Computed values

Calculations on the gas-phase ion-pair formation e⁻ + tBuOH → tBu⁺ + OH⁻ + e⁻ (parent molecule: tert-butanol) with PBE0-D3(BJ)//ωB97X-D3(BJ) (remark: not checked against measurements) yield a 0 K thermochemical threshold energy of 8.99 eV.

With ωB97M-V//ωB97X-D3(BJ), we obtain for the gas-phase DEA channel GeF3(NH2) + e⁻ → GeF3 + NH2⁻ (remark: not checked against measurements) a 0 K thermochemical threshold energy of 3.15 eV.

With ωB97M-V//ωB97X-D3(BJ), we obtain for the gas-phase ion-pair formation e⁻ + HfCl(OH)3 → HfCl(OH)2⁺ + OH⁻ + e⁻ (remark: not checked against measurements) a 0 K thermochemical threshold energy of 10.87 eV.

With PBE0-D3(BJ)//ωB97X-D3(BJ), we obtain for the gas-phase dissociative electron attachment e⁻ + Hf(SiH3)4 → Hf(SiH3)3⁻ + SiH3 (remark: not checked against measurements; a ground state's spin is unsure) a 0 K thermochemical threshold energy of 0.86 eV.

Calculations on the gas-phase ion-pair formation e⁻ + Te(iPr)2 → Te(iPr)⁻ + iPr⁺ + e⁻ with PBE0-D3(BJ)//ωB97X-D3(BJ) (remark: not checked against measurements) yield a 0 K thermochemical threshold energy of 7.66 eV.

With ωB97M-V//ωB97X-D3(BJ), we obtain for the gas-phase DEA reaction SnCl2(CO) + e⁻ → SnCl(CO) + Cl⁻ (remark: not checked against measurements) a 0 K thermochemical threshold energy of 0.35 eV.

Calculations on the gas-phase ion-pair formation e⁻ + GeH2(OH2) → GeH2⁻ + H2O⁺ + e⁻ with r²SCAN-D4//ωB97X-D3(BJ) (remark: not checked against measurements) yield a 0 K thermochemical threshold energy of 11.64 eV.

Calculations on the gas-phase ion-pair formation e⁻ + SiCpMe3 → SiMe3⁺ + Cp⁻ + e⁻ with PBE0-D3(BJ)//ωB97X-D3(BJ) (remark: not checked against measurements) yield a 0 K thermochemical threshold energy of 7.60 eV.

With r²SCAN-D4//ωB97X-D3(BJ), we obtain for the gas-phase reaction e + C2F3Cl → CF2CCl + F⁺ + 2e (parent molecule: chlorotrifluoroethylene) a 0 K thermochemical threshold energy of 22.43 eV.

Calculations on the gas-phase dissociative electron attachment e⁻ + GeMeEt → GeMe + C2H5⁻ with r²SCAN-D4//ωB97X-D3(BJ) (remark: not checked against measurements) yield a 0 K thermochemical threshold energy of 2.78 eV.

Calculations on the gas-phase EI fragmentation PH2(OH) + e⁻ → [PH(OH)]⁺ + H + 2e⁻ with PBE0-D3(BJ)//ωB97X-D3(BJ) (remark: not checked against measurements) yield a 0 K thermochemical threshold energy of 11.57 eV.

With r²SCAN-D4//ωB97X-D3(BJ), we obtain for the gas-phase dissociative electron attachment e⁻ + Sn(vinyl) → Sn⁻ + C2H3 (remark: not checked against measurements) a 0 K thermochemical threshold energy of 1.14 eV.

Calculations on the gas-phase dissociative ionization e⁻ + Ti(NCO)(OMe)3 → Ti(OMe)3⁺ + NCO + 2 e⁻ with B2GP-PLYP-D3(BJ)//ωB97X-D3(BJ) (remark: not checked against measurements) yield a 0 K thermochemical threshold energy of 11.05 eV.

With PBE0-D3(BJ)//ωB97X-D3(BJ), we obtain for the gas-phase dissociative electron attachment e⁻ + SiBr(NMe2)2 → SiBr(NMe2) + NMe2⁻ (remark: not checked against measurements) a 0 K thermochemical threshold energy of 1.60 eV.

With PBE0-D3(BJ)//ωB97X-D3(BJ), we obtain for the fragmentation of an isolated SiH2(AsH3) molecule into SiH2⁻ and AsH3 upon electron attachment (remark: not checked against measurements) a 0 K thermochemical threshold energy of -0.26 eV.

With B2GP-PLYP-D3(BJ)//ωB97X-D3(BJ), we obtain for Cl atom elimination from ZrCl(NH2) upon gas-phase electron capture to leave the Zr(NH2)⁻ anion (remark: not checked against measurements; a ground state's spin is unsure; spin-contaminated) a 0 K thermochemical threshold energy of 4.84 eV.

Calculations on dissociative electron attachment to gas-phase IrH producing Ir⁻ and H with CCSD(T)//ωB97X-D3(BJ) (remark: not checked against measurements) yield a 0 K thermochemical threshold energy of 1.40 eV.

Calculations on the gas-phase dissociative ionization e⁻ + NtBu → (CH3)2CN⁺ (rearranged) + CH3 + 2 e⁻ (parent molecule: tert-butylnitrene) with r²SCAN-D4//ωB97X-D3(BJ) (remark: not checked against measurements) yield a 0 K thermochemical threshold energy of 6.99 eV.

Calculations on I atom elimination from LaI3 upon gas-phase electron capture to leave the LaI2⁻ anion with CCSD(T)//ωB97X-D3(BJ) (remark: not checked against measurements) yield a 0 K thermochemical threshold energy of 2.18 eV.

With B2GP-PLYP-D3(BJ)//ωB97X-D3(BJ), we obtain for the gas-phase ion-pair formation e⁻ + MoCp2Cl2 → MoCp2Cl⁺ + Cl⁻ + e⁻ (remark: not checked against measurements; a ground state's spin is unsure) a 0 K thermochemical threshold energy of 5.64 eV.

With B2GP-PLYP-D3(BJ)//ωB97X-D3(BJ), we obtain for the gas-phase electron-impact dissociative ionization IF + e⁻ → I⁺ + F + 2e⁻ (remark: not checked against measurements) a 0 K thermochemical threshold energy of 12.86 eV.

Calculations on the gas-phase dissociative ionization e⁻ + NHiPr → MeCH=NH⁺ + CH3 + 2 e⁻ (parent molecule: isopropylaminyl radical) with B2GP-PLYP-D3(BJ)//ωB97X-D3(BJ) (remark: not checked against measurements) yield a 0 K thermochemical threshold energy of 10.03 eV.

Calculations on the gas-phase ion-pair formation e⁻ + Ni(CNMe) → Ni⁺ + CNMe⁻ (as loosely held pieces) + e⁻ (CNMe: methyl isocyanide) with PBE0-D3(BJ)//ωB97X-D3(BJ) (remark: not checked against measurements) yield a 0 K thermochemical threshold energy of 9.47 eV.

With ωB97M-V//ωB97X-D3(BJ), we obtain for the gas-phase ion-pair formation e⁻ + MoCpMe2 → MoMe2⁺ + Cp⁻ + e⁻ (remark: not checked against measurements; a ground state's spin is unsure) a 0 K thermochemical threshold energy of 8.86 eV.

Calculations on the gas-phase dissociative electron attachment e⁻ + CF3C≡CH → CF3CC⁻ + H (parent molecule: 3,3,3-trifluoropropyne) with r²SCAN-D4//ωB97X-D3(BJ) (remark: not checked against measurements) yield a 0 K thermochemical threshold energy of 1.70 eV.

Calculations on the gas-phase reaction e + WBr6 → WBr5 + Br⁺ + 2e with PBE0-D3(BJ)//ωB97X-D3(BJ) (remark: not checked against measurements; includes a large, rough spin-orbit shift) yield a 0 K thermochemical threshold energy of 13.20 eV.

With CCSD(T)//ωB97X-D3(BJ), we obtain for the gas-phase dissociative ionization e⁻ + SiI(OMe) → Si(OMe)⁺ + I + 2 e⁻ (remark: not checked against measurements) a 0 K thermochemical threshold energy of 9.29 eV.

Calculations on the gas-phase dissociative electron attachment e⁻ + BiH → Bi + H⁻ with r²SCAN-D4//ωB97X-D3(BJ) (remark: not checked against measurements) yield a 0 K thermochemical threshold energy of 1.54 eV.

With B2GP-PLYP-D3(BJ)//ωB97X-D3(BJ), we obtain for the dipolar dissociation (DD) of an isolated SiF2(NiPr2) molecule by electron impact to give SiF2⁻ and isomerized NiPr2⁺ (remark: not checked against measurements) a 0 K thermochemical threshold energy of 6.84 eV.

With ωB97M-V//ωB97X-D3(BJ), we obtain for the gas-phase dissociative ionization e⁻ + GeEt3Cl → GeEt3⁺ + Cl + 2 e⁻ (remark: not checked against measurements) a 0 K thermochemical threshold energy of 10.56 eV.

With B2GP-PLYP-D3(BJ)//ωB97X-D3(BJ), we obtain for the gas-phase ion-pair formation e⁻ + GaMe2(NMe2) → GaMe(NMe2)⁺ + CH3⁻ + e⁻ (remark: not checked against measurements) a 0 K thermochemical threshold energy of 9.32 eV.

Calculations on the gas-phase dissociative electron attachment e⁻ + SnMeF2 → SnMeF⁻ + F with ωB97M-V//ωB97X-D3(BJ) (remark: not checked against measurements) yield a 0 K thermochemical threshold energy of 2.67 eV.